r2SCAN+U run on Ni2O5Zn in C2/m, No. 12 finished: bulk modulus B = 46 GPa
r2SCAN meta-GGA run on Ga3Ru4W in R-3m, No. 166 finished: bulk modulus B = 252 GPa